First-principles data

[r²SCAN] (010)-oriented NiZr2S4 surface [Cm, No. 8], 5.5 Å thick film: surface energy γ = 1.06 J/m^2
[PBEsol] In6Zr5Hf [Immm, No. 71]: wavenumber of the lowest-lying optical phonon at the Brillouin zone centre (negative if imaginary) = 58.34 1/cm
[PET-MAD-S 1.6 (machine-learned potential)] W4VCN4 [P3m1, No. 156], neutral nitrogen on the carbon site, 40-atom simulation cell, with respect to the elemental phases: energy of formation = 0.17 eV
[r2SCAN+rVV10] W3S4Te2 [Cm, No. 8], arsenic-on-tellurium substitution (site 1 of 2), site fraction 1/6: substitutional energy = 0.45 eV
[r²SCAN] La5Ga2 [C2/c]: a = 16.62 Å, b-axis lattice constant = 6.006 Å, lattice constant c = 8.789 Å, mass density = 6.361 g/cm³, nearest-neighbor distance averaged over all atoms = 3.170 Å, lattice angle β of the conventional cell = 96.89 °
[EV93] (110)-oriented Sc4O surface [Cmce, No. 64], 8.4 Å thick film: WF = 2.60 eV
[PBEsol] NbZr5HfN7 [R3m, No. 160], neutral hafnium on the zirconium site (site 1 of 5), 42-atom simulation cell, with respect to the elemental phases: energy of formation = 0.11 eV
[TM] MgSc3Ru2 [P4/mmm], Pt substituting for Ru, 1 in 8 (remark: doubtful: it includes the strain energy of another functional's geometry): substitutional energy = -1.38 eV
[BEEF-vdW] Mo2VSe5Te [Cm]: D(E) averaged from about 0.2 eV below to about 0.2 eV above E_F = 0.307 states/eV per atom, near-E_F spin polarization = -11.90 %, maximum site-projected spin moment = 0.587 μB
[r²SCAN] Ti2Hf2Mg4P3N5 [P1, No. 1]: conduction-band effective mass = 0.40 m_e
[SOGGA] α-Sn [Fd-3m]: D(E) averaged from about 0.4 eV below to about 0.4 eV above E_F = 0.086 states/eV per atom
[HSE06] Mo3TiN4 [P6_3/mmc, No. 194], carbon-on-nitrogen substitution (next to 6 Mo), dopant: C, 4.17%: D(E) averaged from about 0.4 eV below to about 0.4 eV above E_F = 0.373 states/eV per atom
[rMS-RPBEl] (100)-oriented ordered Sr3In0.5Al0.5 surface [I4/mmm, No. 139], 14.3 Å thick film (remark: doubtful): D(E) averaged from about 0.2 eV below to about 0.2 eV above E_F = 0.769 states/eV per atom
[r²SCAN] Pd6Ba2GeAs [R-3m, No. 166], neutral arsenic on the palladium site, 30-site supercell: D(E) averaged from about 0.4 eV below to about 0.4 eV above E_F = 0.349 states/eV per atom
[PBEsol] ordered Sr0.5Ca1.5Zn [P4mm, No. 99], aluminum-on-zinc substitution (next to 4 Ca and 4 Sr), site fraction 1/8: D(E) averaged from about 0.4 eV below to about 0.4 eV above E_F = 0.816 states/eV per atom
[r²SCAN] VO2(R), (110) facet, 9.6 Å thick film: surface energy γ = 0.56 J/m^2
[r2SCAN+rVV10] MnNb2Si2 [P4/mbm, No. 127], antimony-on-silicon substitution, site fraction 1/12 (remark: not the ground state; doubtful: it includes the strain energy of another functional's geometry): substitutional energy = 2.43 eV
[PBEsol] Ag2BaGeSe2S2 [Fmm2, No. 42] (remark: doubtful: the gap is so narrow that the bands may be crossed or inverted): calculated band gap = 0.13 eV
[r²SCAN] Au4Ta [I4/mmm, No. 139]: formation energy from the elements = -0.07 eV per atom
[PBEsol] Ir4CuGa3 [Fmmm]: atomic volume = 13.4 Å³ per atom
[r2SCAN+rVV10] SnPb3S4 [Amm2, No. 38], arsenic-on-sulfur substitution (next to 3 Pb and 2 Sn), site fraction 1/12: calculated largest energy gap near the Fermi level = 0.585 eV, calculated energy gap between occupied and unoccupied states = 0.000 eV
[MACE-MPA-0 (machine-learned potential)] GaPdY2 [Fm-3m, No. 225]: B_0 = 75 GPa
[r²SCAN] (110)-oriented MoW4Ta3 surface [P4/mmm, No. 123], 6.8 Å thick film: surface energy γ = 3.31 J/m^2
[SCAN] AlMg3Ba2 [R-3m, No. 166], tin-on-aluminum substitution, site fraction 1/4 (remark: doubtful: it includes the strain energy of another functional's geometry): substitutional energy = -1.31 eV
[HSE06] TiS2 [I4_1/amd, No. 141], gadolinium-on-titanium substitution, site fraction 1/8: calculated energy gap between occupied and unoccupied states = 0.000 eV
[SCAN+rVV10] Ba2PrSbO6 [R-3], (10-10) surface, 3.5 Å film: maximum site-projected spin moment = 1.528 μB
[LDA] (100)-oriented Sn2ZnBeAs4 surface [I-42m, No. 121], 11.5 Å thick film (remark: doubtful: it includes the strain energy of another functional's geometry): surface energy γ = 1.05 J/m^2
[PET-OMat-S (machine-learned potential)] SnCo2Fe3MnSi [P-4m2, No. 115]: atomic volume = 12.1 Å³ per atom
[PET-OMat-S (machine-learned potential)] Al3PtFeMn [I4/mmm, No. 139]: arithmetic mean of the Voigt and Reuss shear moduli = 50.67 GPa, E_Hill = 137.9 GPa, highest Γ-point phonon frequency of the simulation cell = 363.9 1/cm, enthalpy of mixing ΔH_mix from the P4/mmm end members Fe2PtAl3 and Mn2PtAl3 = 17.03 meV per atom, isotropic Poisson ratio (VRH) = 0.361, polycrystalline P-wave velocity = 5.306 km/s
[PBEsol+D3] (010)-oriented ordered CdS0.2Se0.4Te0.4 surface [Cm, No. 8], 8.8 Å thick film: EA = 4.07 eV
[vdW-DF2] La4SeS3O4 [Cm, No. 8]: conduction-band effective mass = 0.55 m_e
[r²SCAN] ZnFeY2C [P4/mmm, No. 123], neutral yttrium on the zinc site, 30-atom simulation cell, with respect to the elemental phases (remark: doubtful: the cells may be in different spin or electronic states, so their differences needn't come from the stated change): energy of formation = 1.96 eV